DFT results

formula	space group	functional	volume [Å3/atom]
Zn3V2O8	P-1	Hartree-Fock	12.9
ordered Sn0.25Ge0.75O	R3, no. 146	r2SCAN	15.4